DFT (r2SCAN) gives Li2BeSiO4 [C222_1] a magnetic moment per atom of 0.00 μ_B/atom.

DFT (r2SCAN) predicts that K2Si4O9 [C2] has a computed energy band gap of 5.25 eV.

PBE with saddles gives Cu–0.3 at.% In alloy (40 nm grain size, Σ5(310) GBs) a host-metal activation energy in the covered boundary of 1.07 eV, a solute concentration in the bulk of the grains of 0.014 at%, a segregation energy E_seg of -0.846 eV and a log10 lifetime (h) of 3.81.

DFT (r2SCAN) gives BaZrTeO6 [P312] a magnetic moment per atom of 0.00 μ_B/atom.

DFT (r2SCAN) gives Sr2Pd2In [C2/c] a formation enthalpy of -0.71 eV atom⁻¹.

DFT (PBE) predicts that PtCu [P4/mmm] has a magnetic moment per atom of 0.00 μ_B/atom.

DFT (LDA) gives Rb3BaH5 [P6_3/mmc] a magnetic moment per atom of 0.00 μ_B/atom.

LDA against the same mixture predicts that Ag3Te2 [P4/nmm] (compare: mixture) has a LDA energy relative to the mixture of competing phases of 64 meV/atom.

DFT (r2SCAN) predicts that Zr2Ru2PtGe2 [P-4m2] has a crystal density of 9.84 g/cc, an energy relative to competing phases of 136 meV/atom, an E_coh of 6.07 eV atom⁻¹ and a Fermi-level density of states of 0.46 per eV per atom.

HSE06, with the vacuum from r2SCAN+rVV10 predicts that Ga2Te2Se(010) [Imm2] has an IP_HSE06 of 5.82 eV and a depth of the HSE06 conduction band minimum below the vacuum level of 4.08 eV.

PBEsol predicts that HfO2: monoclinic HfO2 with 1 Ag, 1 F and 1 H added, in charge state +2, structure ac52bb has an energy difference ΔE with respect to the starting configuration of -0.81 eV.

PBEsol, harmonic predicts that ZnCo2O4 [Fd-3m] has a softest optical mode frequency at q = 0 in GGA-PBEsol (negative if unstable) of 176 1/cm, a highest zone-centre vibrational frequency in PBEsol neglecting LO–TO splitting of 698 1/cm, a lowest cell-doubling zone-boundary phonon frequency from PBEsol (imaginary frequencies given as negative) of 107 1/cm, a largest imaginary phonon frequency from PBEsol (shown as negative, 0 if none) of 0 1/cm, a PBEsol highest phonon frequency ω_max of 698 1/cm and a mean vibrational frequency calculated with the PBEsol functional of 424 1/cm. In the lab, ZnCo2O4 (spinel, Fd-3m) shows a highest zone-centre phonon of 686.31 cm⁻¹ (A1g, Raman-active modes only, cation-disordered electrodeposited film).

DD-r2SCANH with spin-orbit coupling predicts that RbAgCl2 [R-3m] has a computed energy band gap of 7.39 eV.

DFT (r2SCAN) predicts that YZr3Si4 [Pmmn] has a crystal density of 5.31 g/cc and an E_coh of 5.90 eV atom⁻¹.

r2SCAN+rVV10 gives trigonal YOF a crystal density of 5.28 g/cc, an energy relative to competing phases of -31 meV/atom and an E_coh of 6.96 eV atom⁻¹. In the lab, it shows a density of 5.23 g/cm³ (rhombohedral, powder, X-ray density, X-ray diffraction).

DFT (r2SCAN) gives scheelite-type SrZnF4 a computed minimum direct band gap of 5.92 eV.